Simulation summary

[r²SCAN ΔSCF] A-lanthanum oxide, complex of a Ge dopant on a La site and a Ge dopant on a La site, charge 0, atom: O with 2 Ge at 1.82 to 2.07 Å and 2 La at 2.63 Å, 1.8 Å from the defect (remark: such values missed their lab check): oxygen 1s core-electron binding energy minus its value at the same site in the defect-free lattice = 1.29 eV, O 1s BE shift referenced to the mean over O sites in the pristine host = 1.42 eV, O 1s initial-state CLS vs. the equivalent site in defect-free bulk = 1.13 eV, ΔE_B(O 1s) due to final-state effects (vs. the same site in the pristine host) = 0.16 eV
[ωB97M-V/SMD//B3LYP-D4] aqueous cleavage of the B-N bond of B(NH2)2-NHB(NH2)2 (a cluster model of boron nitride) by water, assisted by H3PO4, 3 further explicit waters, etchant at 1 mol/L, associative path (remark: this method missed its lab check; the change with temperature is unreliable; probably overstates the barrier, as another protonated group would leave first): ΔG‡(80 °C, largest rise from reactants or any earlier minimum) = 66.1 kJ mol⁻¹, common logarithm of the transition-state theory (TST) rate per bond per second in 1 molar etchant at 80 °C = 3.1, ΔG‡(160 °C, largest rise from reactants or any earlier minimum) = 66.7 kJ mol⁻¹, common logarithm of the transition-state theory (TST) rate per bond per second in 1 molar etchant at 160 °C = 4.9
[DD-RSH-CAM] silicon carbodiimide nitride in No. 41, Cd dopant on a Si site: zero-phonon line for electron capture in charge state -1 = 4.75 eV, Franck–Condon shift for electron capture at charge -1 = 1.16 eV, ⟨ħω⟩ (e⁻ capture, initial q = -1) = 102 meV, classical barrier height E_b for radiationless electron capture at defect charge -1 = 2.79 eV, PL band maximum ħω_max for radiative capture of a CBM electron in charge state -1 = 3.59 eV, emission linewidth at 300 K for electron capture by the -1 charge state = 0.82 eV
[HSE06] interstitial H atom near the interface of a HfO2 layer on Ge(001), 0.5 Å into the Ge from interface 2, the lower (001) face of Ge against HfO2, bonded to 1 O at charge +1, bonded to 1 O at charge -1 (remark: one site in one model; one charge is only metastable; the H stays a proton, with its electrons on the stack's own atoms; its depth differs with its charge; this method missed its lab check): ε(0/-1) − E_VBM, a-HfO2 = 0.18 eV, (0/-1) charge transition level below the CBM of amorphous HfO2 = 5.37 eV
[rev-vdW-DF2] decomposition of adsorbed SiCl2(CH3)2 to adsorbed SiCl2CH3 and adsorbed CH3 on the Cu(111) surface: Si-C bond length in the transition state (breaking bond) = 2.89 Å, modulus of the imaginary harmonic frequency of the transition structure on a rigid slab = 128 cm^-1, net Bader charge on the adsorbate in the activated complex = -0.36 e, ΔE_ZPE‡ for the forward reaction = -0.10 eV
[HSE06] wurtzite gallium nitride in No. 186, complex of a Ga vacancy defect and a Sn dopant on a Ga site, charge +1, spin 3/2, about Cs symmetry, nucleus: Ga with 4 N at 1.93 to 1.95 Å, 1.93 Å from the atom with the most spin, mean of 2 alike, the lower in isotropic coupling's size of 2 such (remark: the ground state is unsure; the isotropic part lacks core polarization): principal value of A(⁶⁹Ga) closest to zero = -34.3 MHz, ⁶⁹Ga principal hyperfine coupling constant (second largest in magnitude) = -34.9 MHz, principal value of A(⁶⁹Ga) with the greatest magnitude = -35.4 MHz
[r²SCAN with half a core hole] amorphous InGaO_x (In/Ga = 1/5), O atom (neighbours Ga at 1.84 Å (which has 4 O), Ga at 1.84 Å (4 O), Ga at 1.96 Å (5 O); 2.37 Å from the defect) at an O vacancy (charge +2; the missing O was bonded to 3 Ga; nearest metals Ga at 2.1 Å, Ga at 2.3 Å, Ga at 2.7 Å, Ga at 2.7 Å and Ga at 3.8 Å) (remark: such values missed their lab check; a learned potential made the glass): O K-edge XANES onset shift (same atom, with defect minus without) = 0.36 eV, shift in the center of gravity of the O K-edge absorption relative to the same atom without the defect = 0.20 eV
[RPBE ΔSCF on r²SCAN+rVV10 geometries] Mo(110), with half a layer of O in threefold hollows (2×1), C atom (bonded to 3 H and N; one of 4 alike) of intact adsorbed Hf(NEtMe)4, coverage 0.55 per nm² (remark: not checked against measurements; at best metastable, as a reacted form is lower): core-level C 1s binding-energy shift (relative to C bonded to 3 H and N in gaseous Hf(NEtMe)4, a mean over 4 such atoms, after adding the adsorbate-free surface's work function) = -0.83 eV
[PBE0-D3(BJ)/SMD//B3LYP-D4 with 12 explicit outer waters] reaction of [Au(C3H4N2)(H2O)]⁺ with C3H4N2 in water to give [Au(C3H4N2)2]⁺ and H2O, ligand, in any protonation state: pyrazole (remark: the same calculation in ωB97M-V/SMD missed its lab check; the method's mean absolute error on like measurements is 3.3 log units): log10 of the association constant at 25 °C = 8.1
[CCSD(T) with measured sublimation enthalpies and rev-vdW-DF2's formation energy of the solid] the reaction TiCpCl3(g) + 7/2 SiH4(g) → TiSi2(s) + CpH(g) + 3/2 SiCl2(g) + 13/2 H2(g): change in enthalpy on reaction, ΔH, at 298 K = 2.28 eV
[ωB97M-V/SMD//B3LYP-D4 with no outer waters] [Cu(C10H8N2)(H2O)4]²⁺(aq), octahedral, doublet, ligand bound by 2 ring N; ligand, in any protonation state: 2,2′-bipyridine: Cu–N(ring) Wiberg bond index = 0.25, lowest Cu–H2O bond order (Wiberg) = 0.06, largest Cu–water Wiberg bond order = 0.15
[rev-vdW-DF2] CH2CH2I adsorbate on Ir(111) with a preadsorbed Me-amd density of 2.5 nm⁻², 1.61 nm² cell, Me-amd: N,N'-dimethylacetamidinate: nearest surface Ir distance from adsorbate C = 2.13 Å, intramolecular C–H bond length of the adsorbed species = 1.10 Å, carbon–carbon bond length in the adsorbate = 1.48 Å, intramolecular C–I bond length of the adsorbed species = 2.31 Å
[B2GP-PLYP-D3(BJ)//ωB97X-D3(BJ)] gas-phase ion-pair formation e⁻ + WCl5(NEt2) → WCl4(NEt2)⁺ + Cl⁻ + e⁻ (remark: not checked against measurements): E_th (thermochemical, 0 K) = 6.32 eV
[HSE06-D3(BJ)//r²SCAN+rVV10] (100) surface of β-ZrF4, ligand transfer F* + SiCl(CH3)3 → Cl* + SiF(CH3)3, which hands Cl to a top Zr atom (originally bonded to 6 F), 1.54 nm² cell (remark: r2SCAN+rVV10 missed its lab check on barriers; a lower path may exist; a more strongly bound state lies off this path): maximum energy climb along the path through desorption, from any state to a later one = 1.03 eV
[PBEsol ΔSCF on r²SCAN+rVV10 geometries] bare (111)-oriented platinum surface, surface Pt atom (bonded to 9 Pt, and to N of the adsorbate; level with the adsorbate-free surface's top heavy atom; one of 3 alike) beside the adsorbed product of the step N2H4 → NHNH2* + H* (N2H4 dissociates at a bond to H), coverage 0.94 per nm² (remark: the program warned about the relaxation's electronic state; the product may have lower forms): Pt 4f7/2 core-level binding energy (CLBE, Fermi-level reference, aligned to one measured peak) = 71.30 eV, Pt 4f7/2 BE shift from the substrate signal = 0.24 eV
[r²SCAN+rVV10] monoclinic HfO2(-111) hydroxylated to 2.3 terminal OH/nm² and 2.3 bridging OH/nm², reaction O-TiCl3* + H2O → O-TiCl2(OH)* + HCl (co-reactant's ligand exchange; following O-H* + TiCl4 → O-TiCl3* + HCl; the grafted Ti is bonded to two O of the surface), 1.31 nm² cell (remark: the saddle covers only part of the step): out-of-plane dipole moment change per cell from the starting surface to the transition state (outward positive) = 0.30 e Å